formula & space group & system & method & result \\
\hline
Si7C & Cm & B substituting for C (site 2 of 2), 1 in 4 & r2SCAN & density of states within about 0.4 eV of the Fermi level 0.094 states/eV per atom \\
La$_{6}$SbTe$_{3}$S$_{2}$ & C2/m, #12 & - & HSE06 & calculated band gap 0.00 eV \\